Computed values

| formula | symmetry | case | theory | remark | surface energy per unit area [J m⁻²] |
|---|---|---|---|---|---|
| Cs8Pb7HgBr24 | P-1 | (100) surface | r²SCAN+rVV10 | - | 0.22 |
| Cs2Sc4O7 | P-31m | (10-10) surface | r²SCAN+rVV10 | - | 0.81 |
| K3NaSn4O6 | R3, No. 146 | (40-41)-oriented surface | DFT (r2SCAN) | perhaps lowered by a distortion | 0.54 |
| Nb3W2Si3C | P4/mmm, No. 123 | (001)-oriented surface | r²SCAN+rVV10 | - | 1.87 |